Q: What does r2SCAN+SOC give for holes in CuIn5Se4S4 in P-42m (remark: The undoped crystal's own electrons and holes change the coefficient by 10 μV/K or more up to 10¹⁹ per cm³ at 600 K and up to 10²⁰ at 900 K, and the second set's often at heavier doping and lower temperature too. Those values, of which some even have their sign reversed, hang on the gap, and on giving electrons and holes the same relaxation time. r2SCAN usually makes a gap too narrow. HSE06 gives these bands a gap of 1.34 eV; The holes are so heavy that they may hop rather than move in bands, which the calculation assumes)?
A: The Seebeck coefficient (1e+18 cm⁻³ doping, 300 K) is 760 uV/K, the Seebeck coefficient (1e+19 cm⁻³ doping, 300 K) is 562 uV/K, the Seebeck coefficient (1e+20 cm⁻³ doping, 300 K) is 366 uV/K and the Seebeck coefficient (1e+21 cm⁻³ doping, 300 K) is 182 uV/K.